Q: What does r²SCAN give for monoclinic Ba2Sr8Ir in #12?
A: The calculated band gap is 0.0 eV.

Task: estimate the HSE result for tetragonal BaMgAs2 in #139.
Answer: calculated band gap 0.0 eV

Q: What does r²SCAN give for tetragonal GdIr4B4 in #86?
A: The mean Bader basin volume (Gd) is 16.4 Å³, the mean Bader basin volume (Ir) is 17.6 Å³ and the mean Bader basin volume (B) is 7.1 Å³.

Task: estimate the r²SCAN shifted to the HSE06 gap result for Prussian blue analogue CsMnCr(CN)6.
Answer: onset of direct absorption at 10 per μm 4.85 eV, direct absorption at 589 nm 0.00 per μm and efficiency of an ideal solar cell 0.5 μm thick by direct absorption 0.3 %

Task: estimate the r²SCAN result for orthorhombic Fe6Ni5Rh in #65.
Answer: mean Bader charge (Fe) 0.37 e, mean Bader charge (Ni) -0.30 e and mean Bader charge (Rh) -0.72 e

Q: What does r²SCAN give for monoclinic Th2Co in #12?
A: The colour CIELAB (L*) is 85, the colour CIELAB (a*) is 0.00, the colour CIELAB (b*) is 2 and the colour CIELAB (C*) is 2.

Task: estimate the r²SCAN result for Ru-99 Moessbauer spectrometry of tetragonal Nb2RuAu in #123.
Answer: isomer shift against Ru metal (Ru) 0.13 mm/s, quadrupole coupling (Ru) 0.56 mm/s, field gradient Vzz (Ru) 7.19 ×10²¹ V/m² and field gradient's asymmetry (Ru) 0.00

Task: estimate the r²SCAN result for orthorhombic Zr6Fe2Al in #71.
Answer: mean Bader basin volume (Zr) 19.0 Å³, mean Bader basin volume (Fe) 21.1 Å³ and mean Bader basin volume (Al) 24.7 Å³

Task: estimate the r²SCAN result for tetragonal Ta4Pt5Sn5 in #82.
Answer: mean Bader basin volume (Ta) 15.4 Å³, mean Bader basin volume (Pt) 26.0 Å³ and mean Bader basin volume (Sn) 21.8 Å³

Task: estimate the r²SCAN+rVV10 result for trigonal PbSmInBr6 in #163 (remark: 4f levels left out).
Answer: energy above hull 56 meV/atom, density 4.72 g/cm³ and formation energy with spin-orbit coupling -1.398 eV/atom

Task: estimate the r²SCAN result for orthorhombic ScNi5Zn7 in #44.
Answer: states at the Fermi level per eV per atom of its element (Sc 3d) 0.88, states at the Fermi level per eV per atom of its element (Ni 3d) 0.49 and states at the Fermi level per eV per atom of its element (Zn 3d) 0.011

Task: estimate the r²SCAN shifted to the HSE06 gap result for Pb3Cd2O8 in C2/m.
Answer: calculated onset above band gap 0.52 eV, onset of direct absorption at 10 per μm 2.80 eV, direct absorption at 589 nm 2.6 per μm and efficiency of an ideal solar cell 0.5 μm thick by direct absorption 17.4 %

Task: estimate the r²SCAN result for tetragonal CeRh2Si2 in #139.
Answer: states at the Fermi level 0.66 per eV per atom

Q: What does r²SCAN give for orthorhombic ScVRh2Sb2 in #31?
A: The electron density of states mass is 2.4 m_e, the effective density of conduction states at 300 K is 9.2e+19 per cm³, the distance to the next conduction band is 0.00 eV, the hole mass is 1.0 m_e, the hole density of states mass is 2.2 m_e and the effective density of valence states at 300 K is 8e+19 per cm³.

Q: What does r²SCAN give for Ti2Ta2C3 in C2/m?
A: The elastic constant (C11) is 401 GPa, the elastic constant (C12) is 116 GPa, the elastic constant (C13) is 170 GPa, the elastic constant (C22) is 454 GPa, the elastic constant (C23) is 116 GPa and the elastic constant (C33) is 483 GPa.

Task: estimate the r²SCAN result for rhombohedral HfZrCN in #160.
Answer: mean Bader basin volume (Hf) 11.1 Å³, mean Bader basin volume (Zr) 11.4 Å³, mean Bader basin volume (C) 13.9 Å³ and mean Bader basin volume (N) 12.9 Å³